Simulation summary

We ran PBEsol+DMFT on vanadium on the Cu site (site 1 of 3) in C3 Cu2 S3 (P$\bar{1}$, No. 2) (1 out of 8) and found that its largest lasting moment of a d shell in the paramagnet is 2.690 μB and its largest instantaneous moment of a d shell is 2.921 μB.